DFT results

Zr3S2Se2Te2 (space group P3m1) by r2SCAN+D3(BJ) → ΔHf -1.49 eV atom⁻¹
AsLi2S4Tl (space group I-42m), +1% biaxial strain in the (100) plane by DFT (PBEsol) → median of the energy distribution of optical transitions 4.925 eV, strain energy per atom 0.477 meV/atom, mean in-plane stress σ∥ (positive = tensile) 0.427 GPa
MoNb6Ru (space group I4/mmm) by r2SCAN+rVV10 (remark: doubtful: it includes the strain energy of another functional's geometry) → ΔHf -0.18 eV atom⁻¹
GeC (space group P3m1) by r2SCAN+D3(BJ) → CBM effective mass 0.45 mₑ
FeNiSe (space group P-3m1) by HSE06+D3(BJ) → net magnetic moment μ 1.33 μB per atom
ZrPdGe (space group Pnma) by AM05 → ΔHf -0.97 eV atom⁻¹
ScSe4Tl2Y (space group P2/m) by PET-OMat-S (machine-learned potential) → volume 28.1 Å³ per atom
Co7NiRh2 (space group P3m1), at 20 GPa by SevenNet-l3i5 (machine-learned potential) → volume 10.8 Å³ per atom